Computed values

P63/m Ba4Ta2O9(10-10) on F-43m BeS(110) by r²SCAN+rVV10 with HSE06 band edges -> valence band offset (film relative to the substrate) 2.33 eV, conduction band offset (film relative to the substrate) 3.85 eV
TiPt8/CdTe(110) interface by r²SCAN with HSE06 band edges (remark: this method failed its lab check) -> Schottky barrier to the conduction band -0.07 eV, Schottky barrier to the valence band 1.31 eV